First-principles data

Task: estimate the PET-OMAD-S (machine-learned potential) result for θ-Al<sub>2</sub>Cu (space group I4/mcm, #140).
Answer: lowest optical phonon at the zone centre (negative if imaginary) 133.1 cm⁻¹

Q: What does PBE0 give for RbCsZn<sub>2</sub>As<sub>2</sub> (space group P-3m1, #164)?
A: The calculated smallest direct gap is 1.651 eV.

Q: What does MS-B86bl give for TaFeIrZn (space group F-43m, #216) (remark: doubtful: the gap is so narrow that the bands may be crossed or inverted)?
A: The calculated band gap is 0.12 eV.

Task: estimate the r2SCAN result for HgMg<sub>3</sub>Se<sub>3</sub>Te (space group P3m1, #156) ((11-20)-plane biaxial strain: -2.4%).
Answer: energy relative to the unstrained cell 6.238 meV/atom and mean in-plane stress, positive in tension -1.388 GPa

Q: What does PET-MAD-S 1.6 (machine-learned potential) give for Mo3Rh5 (space group Amm2)?
A: The formation energy is -0.22 eV per atom.

Task: estimate the MS2 result for Co3NiSi4 (space group R3) (remark: doubtful: it includes the strain energy of another functional's geometry).
Answer: formation energy -0.42 eV per atom

Task: estimate the HSE06 result for BiAuTe<sub>2</sub> (space group R-3m, #166).
Answer: calculated smallest direct gap 1.584 eV

Q: What does WC give for Mg<sub>3</sub>GeSe<sub>4</sub> (space group I-42m, #121)?
A: The formation energy is -0.88 eV per atom.